{"compound": "GaAlSbBi", "space_group": "P3m1", "system": "+0.75% biaxial strain in the (0001) plane", "method": "DFT-PBE", "a-axis length [Å]": 4.494, "unit-cell parameter c [Å]": 7.334, "theoretical density [g/cm³]": 5.534, "nearest-neighbor distance averaged over all atoms [Å]": 2.734, "shortest center-to-vertex distance in the Bi coordination polyhedron [Å]": 2.765, "maximum first-shell Bi–neighbour separation r_max [Å]": 2.790}